DFT-HSE06 run on zinc-blende gallium(III) arsenide [No. 216], (B_Ga + Ga_As) complex, in its lowest form at each charge (remark: the spin is unsure) finished: lowest principal elastic dipole moment at charge 0 (positive sign: defect expands the lattice) = -10.5 eV, second-largest principal component of the elastic dipole tensor for charge state 0 (positive if the defect expands the lattice) = -4.6 eV, elastic dipole tensor, max. principal value (q = 0, > 0 for expansion) = -2.4 eV
DFT-HSE06 run on monoclinic hafnium dioxide [No. 14], Agᵢ, charge +2, spin 1/2, about Ci symmetry, nucleus: Hf with 7 O at 2.02 to 2.31 Å, 3.31 Å from the atom with the most spin, mean of 2 alike (remark: hardly checked against measurements for such a metal; the isotropic part lacks core polarization) finished: smallest-magnitude principal value of the ¹⁷⁷Hf hyperfine tensor = -3.66 MHz, principal component of A(¹⁷⁷Hf) with the second-largest magnitude = -3.83 MHz, ¹⁷⁷Hf principal hyperfine coupling constant (largest in magnitude) = -4.14 MHz
DD-RSH-CAM run on Al₇BN₈ [No. 8], Fe_B, an ordered alloy (remark: less sure for a partly filled d or f shell; the carriers may be the host's own; a charge may not be stable; this method missed its lab check) finished: ε(-/3-) − Ev = 5.50 eV, Ec − ε(-/3-) = 0.39 eV
r2SCAN+rVV10 run on hydroxylated α-cristobalite SiO₂(101) (single silanols, 4.9 OH/nm²), band of the Si-O stretch of O bonded to Hf and Si (mixed with the Hf-O stretch of O bonded to Hf and Si; one mode per cell) at the reacting site after the step O-HfCl(OH)2* + H2O → O-Hf(OH)3* + HCl (earlier: HfCl4 binds at O-H and loses Cl as HCl, then H2O replaces the grafted group's Cl with OH, releasing HCl (twice)), 1.6 nm² cell (remark: the product may have lower forms) finished: mean length of the bonds involved in the stretch = 1.608 Å, Cartesian harmonic force constant k coupling the two atoms along their bond = 26.6 eV/Å², contribution of the assigned motion to the band = 53 %
binary-encounter-Bethe (BEB) theory on Hartree-Fock orbitals with an ωB97M-V threshold run on gaseous Mg(CF3)2, name: bis(trifluoromethyl)magnesium (remark: not checked against measurements; its ionization threshold is unsure) finished: energy of the electron-impact ionisation cross-section maximum = 114 eV
r2SCAN+rVV10 run on nonpolar orthorhombic Pbcn polymorph of Hf₀.₅Zr₀.₅O₂ at an Ti cation fraction of 12.5%, clamped to the polar phase's (001) plane at 0% biaxial strain, in its own lowest orientation, one quasi-random Hf14Zr14Ti4O64 cell (remark: not checked against measurements) finished: shortest edge length of the pseudo-cubic unit cell = 4.996 Å, intermediate pseudocubic lattice constant = 5.236 Å, longest pseudocubic axis = 5.553 Å
PW6B95-D3(BJ)//ωB97X-D3(BJ) run on entrance-channel complex of the protolysis MoI₄(g) + HN(CH₃)₂(g) → Mo(N(CH₃)₂)I3(g) + HI(g), triplet (remark: not checked against measurements) finished: enthalpy minus the summed enthalpies of the isolated reactants, all at 298 K = -93.1 kJ/mol
r2SCAN molecular dynamics run on F-bearing amorphous Al₂O₃, rearranged, one impact of a neutral 25 eV Ar atom, incident along the normal, aimed at a point 0.1 Å from the middle of the widest gap between the top atoms, on a line that passes 0.39 Å from Al 1.4 Å below the top and 1.55 Å from O 0.9 Å below the top, slab at 0 K, depths below the host's highest atom, negative above it (remark: one trajectory, not a mean; a learned potential made the glass) finished: kinetic energy of the projectile at t = 55.5 fs = 1.57 eV, kinetic energy of the projectile at t = 76.1 fs = 1.99 eV, kinetic energy of the projectile at t = 118.1 fs = 2.08 eV, kinetic energy of the projectile at t = 138.3 fs = 2.07 eV, kinetic energy of the projectile at t = 158 fs = 2.06 eV, kinetic energy of the projectile at t = 199.7 fs = 2.04 eV